First-principles data

At the ωB97M-V//r2SCAN+rVV10 level, the reaction SiMe3(NHSiMe3) → hmds* + H* (by N-H scission, opening one of the surface's Si-O bonds; SiMe3(NHSiMe3) = hexamethyldisilazane) on amorphous SiO$_{2}$ with 4.1 OH per 100 Å² of surface (1.45 nm² cell) (remark: r2SCAN+rVV10 missed its lab check on barriers; one patch of a glass that a learned potential made; the slab has a lower form) shows a TS energy relative to separated reactants of 0.11 eV.